| Formula | Space group | Method | Enthalpy of formation [eV per atom] |
|---|---|---|---|
| Pb2MgZnSe4 | Pm | HSE06 | -0.8 |